Within MACE-MPA-0 (machine-learned potential), a neutral germanium-on-selenium antisite (site 1 of 4) in KLaGeSe4 (P2_1) (28-site supercell, all Δμ = 0 relative to the elemental phases) is found to have an E_f of 2.68 eV. Within r2SCAN+SOC, a neutral mercury self-interstitial in CdHg2Zn3Te6 (cadmium mercury zinc telluride) (Cm) (36-site supercell, all Δμ = 0 relative to the elemental phases) (remark: doubtful: it includes the strain energy of another functional's geometry) is found to have an E_f of 1.62 eV. A neutral palladium monovacancy in intermetallic PdCuZn2 (P4/mmm) (32-site supercell, all Δμ = 0 relative to the elemental phases) was studied in r2SCAN meta-GGA, where its E_f equals 1.64 eV. A neutral sulfur monovacancy (site 1 of 5) in ordered Cd0.5Zn0.5S0.625Te0.375 (P3m1) (48-site supercell, all Δμ = 0 relative to the elemental phases) was studied in GGA-PBEsol, where its E_f equals 2.85 eV. A neutral cadmium monovacancy (next to 2 S and 2 Se) in ordered CdS0.75Se0.25 (P-4m2) (32-site supercell, all Δμ = 0 relative to the elemental phases) was studied in optB86b-vdW (remark: doubtful: it includes the strain energy of another functional's geometry), where its E_f equals 3.57 eV. Within r2SCAN+D3(BJ)-ATM, a neutral zinc monovacancy (site 3 of 4) in ordered Cd0.5Zn0.5O (Cm) (32-site supercell, all Δμ = 0 relative to the elemental phases) (remark: doubtful: it includes the strain energy of another functional's geometry) is found to have an E_f of 5.80 eV. A neutral niobium monovacancy in Mg4AlNbO8 (magnesium aluminum niobium oxide) (F-43m) (56-site supercell, all Δμ = 0 relative to the elemental phases) was studied in SCAN+rVV10 (remark: doubtful: it includes the strain energy of another functional's geometry), where its E_f equals 17.78 eV. A neutral calcium-on-gold antisite in intermetallic Ca2Pd3Au (R-3m) (24-site supercell, all Δμ = 0 relative to the elemental phases) was studied in r2SCAN meta-GGA, where its E_f equals 1.47 eV. Within HSE06 hybrid DFT, a neutral arsenic monovacancy in ordered In0.75Al0.25P0.75As0.25 (Pmm2) (32-site supercell, all Δμ = 0 relative to the elemental phases) (remark: doubtful: it includes the strain energy of another functional's geometry) is found to have an E_f of 2.82 eV. A neutral gallium monovacancy in InGaAlSb3 (indium gallium aluminum antimonide) (Cm) (36-site supercell, all Δμ = 0 relative to the elemental phases) was studied in r2SCAN meta-GGA (remark: doubtful), where its E_f equals 2.60 eV. Within r2SCAN meta-GGA, a neutral aluminum monovacancy in chalcopyrite silver aluminum sulfide (I-42d) (40-site supercell, all Δμ = 0 relative to the elemental phases) is found to have an E_f of 6.43 eV. Within MACE-MPA-0 (machine-learned potential), a neutral oxygen monovacancy (6-fold site) in Li2MgTiO4 (lithium magnesium titanium oxide) (I-4m2) (40-site supercell, all Δμ = 0 relative to the elemental phases) is found to have an E_f of 5.43 eV.